Computed values

KNa3Te2O6 (space group P-3); DFT-PBEsol; conduction-band effective mass: 1.54 m₀
GeSiO4 (space group Cmmm, no. 65), (100) surface, 15.3-Å-thick slab; RPBE; electron affinity χ: 5.24 eV
BaNbS3 (space group P63/mmc); DFT-PBEsol; cell volume per atom: 22.5 Å³ per atom
ScTiN2 (space group R-3m, no. 166), neutral N vacancy, 28-atom supercell, referenced to the pure elements; PW91 (remark: doubtful: it includes the strain energy of another functional's geometry); E_f: 3.84 eV